1. Ni5In in P-62m, on the lattice of Cu5In: SevenNet-0 (machine-learned potential) (remark: without LO-TO splitting) highest optical phonon frequency at Γ 205 cm⁻¹